Simulation summary

Q: What does HISS give for the (100) surface plane of InMnF3 (C2/m, #12) (16.2 Å film) (remark: not the ground state)?
A: The conduction band minimum below the vacuum level is 2.60 eV.

Q: What does HSE06 give for a neutral native magnesium interstitial (Mg_i) in Mg3Ga (P-6m2, #187) (48-atom cell, Mg-rich) (remark: doubtful: it includes the strain energy of another functional's geometry)?
A: The E_f is 0.56 eV.

Q: What does r2SCAN+rVV10 give for BaSrRh2Co2Sn4 (Imma, #74)?
A: The volume per atom is 21.4 Å³ per atom.

Q: What does r2SCAN give for a neutral zinc-site vacancy (V_Zn) in Sc3Zn2Ga (P-3m1, #164) (36-atom cell, from the pure elements)?
A: The E_f is 1.61 eV.

Task: estimate the PET-MAD-S 1.6 (machine-learned potential) result for Ba3Rh3Cu2IrSn6 (F222, #22) (remark: doubtful: the cell and its end members may not have kept one structure).
Answer: energy of mixing ΔE_mix (reference states: BaRhIrSn2 and BaRhCuSn2, both in space group I-4m2) -1.003 meV/atom

Task: estimate the PBEsol result for RbKScSbTe4 (P2/m, #10).
Answer: m_e* 0.20 m0

Q: What does PBEsol give for a (001) thin film of ZrTa8Nb2 (about 7 Å thick (on the ordered crystal's own axes), with V for the outermost Ta)?
A: The workfunction is 3.88 eV.

Q: What does PBEsol give for the (110) surface of Ca2Sn2AsP (P4mm) (8.9 Å film)?
A: The γ_surf is 0.48 J m-2.

Task: estimate the GAM result for the (110) surface plane of Pd2NiAu (P4/mmm, #123) (3.9 Å film) (remark: doubtful: it includes the strain energy of another functional's geometry).
Answer: γ_surf 1.20 J m-2

Q: What does HSE06 give for YCuP (I41md, #109)?
A: The computed E_g is 0.00 eV.

Task: estimate the r2SCAN result for HfTi7N8 (C2/m).
Answer: average DOS within approximately ±0.4 eV of the Fermi level 0.416 states/eV per atom

Task: estimate the PBEsol result for Zr2Ni2GaSb (I-42d, #122).
Answer: lowest optical-branch frequency at the BZ center (negative for an imaginary mode) 107.0 cm^-1

Q: What does HISS give for the (11-20) surface of CsRbCd2P2 (P-3m1) (8.8 Å film)?
A: The conduction band minimum below the vacuum level is 2.09 eV.

Task: estimate the r2SCAN result for CsMnBiCl6 (P312).
Answer: largest atomic spin magnetic moment 4.578 μ_B

Task: estimate the PBEsol result for a (100) thin film of ZrCoBC (about 10 Å thick (on the ordered crystal's own axes)).
Answer: lattice constant a 3.353 Å, b lattice parameter 7.363 Å, mean nearest-neighbour distance 1.822 Å and vertical distance between the top and bottom atoms 8.529 Å

Task: estimate the r2SCAN result for Re substituting for Ti in rock-salt TiN (Fm-3m) (1 in 16).
Answer: lattice constant a 4.243 Å, mean dopant-site bond length (CN = 6) 2.164 Å and relative variation of the volume per atom 0.247 %

Task: estimate the HISS result for Hf3Zr2C5 (I4/mmm, #139).
Answer: average DOS within approximately ±0.2 eV of the Fermi level 0.080 states/eV per atom

Task: estimate the PBEsol result for the (11-20) surface plane of KZnSb (P63/mmc, #194) (9.0 Å film).
Answer: γ_surf 0.47 J m-2

Task: estimate the PET-OMat-S (machine-learned potential) result for the (010) surface plane of RbNa2AuO2 (Pnnm, #58) (10.1 Å film).
Answer: γ_surf 0.40 J m-2

Q: What does r2SCAN-L give for Bi3Sb3Se4S2Te3 (P1, #1) (remark: doubtful: it includes the strain energy of another functional's geometry)?
A: The energy of mixing ΔE_mix (reference states: Bi6Se4S2Te3 and Sb6Se4S2Te3, both in space group P-1) is -0.300 meV/atom.

Q: What does r2SCAN give for the (010) surface of HfIn2 (Cmmm) (6.7 Å film)?
A: The mean nearest-neighbour distance is 3.037 Å, the separation of the film's two opposite outermost atomic planes is 5.073 Å and the minimum nearest-neighbour distance is 2.969 Å.

Task: estimate the PBEsol result for the (10-10) surface plane of Mg2Co3Ga (P63/mmc, #194) (12.6 Å film).
Answer: mean nearest-neighbour distance 2.470 Å, separation of the film's two opposite outermost atomic planes 11.29 Å and minimum nearest-neighbour distance 2.236 Å

Task: estimate the PBEsol result for MnFe2Co3 (Cmmm, #65).
Answer: volume per atom 10.9 Å³ per atom

Task: estimate the r2SCAN+SOC result for a neutral silicon-site vacancy (V_Si) in Pt4GeSi (P4/mmm, #123) (24-atom cell).
Answer: average DOS within approximately ±0.4 eV of the Fermi level 0.327 states/eV per atom

Task: estimate the LDA result for the (0001) surface plane of cesium nonachlorodibismuthate (P321, #150) (9.4 Å film).
Answer: conduction band minimum below the vacuum level 3.57 eV

Q: What does PET-OMAD-S (machine-learned potential) give for Y5Ir4In (P4/mmm, #123)?
A: The Hill shear modulus is 34.71 GPa, the Hill-averaged Young's modulus is 93.35 GPa, the single-crystal elastic constant C11 is 128.6 GPa, the single-crystal elastic constant C12 is 84.32 GPa, the single-crystal elastic constant C13 is 88.91 GPa and the single-crystal elastic constant C33 is 120.3 GPa.

Task: estimate the PBEsol result for CrIr2Rh (I4/mmm, #139).
Answer: bulk elastic modulus 323 GPa

Task: estimate the r2SCAN result for the (0001) surface plane of Ag2ZrCl6 (R-3, #148) (5.8 Å film).
Answer: conduction band minimum below the vacuum level 4.51 eV

Q: What does r2SCAN give for the (110) surface plane of TiNb2C2 (C2/c, #15) (8.9 Å film)?
A: The average DOS within approximately ±0.2 eV of the Fermi level is 0.487 states/eV per atom.

Q: What does HISS give for the (11-20) surface plane of MgCd3SeTe3 (P3m1, #156) (11.3 Å film)?
A: The computed minimum direct energy gap is 2.597 eV.

Q: What does HSE06 give for the (110) surface plane of MnFe2Ni (P4mm, #99) (5.2 Å film) (remark: doubtful: it includes the strain energy of another functional's geometry)?
A: The γ_surf is 0.55 J m-2.

Task: estimate the r2SCAN+D3(BJ)-ATM result for the (101) surface plane of Nb5Al3 (I4/mcm, #140) (11.3 Å film).
Answer: γ_surf 2.53 J m-2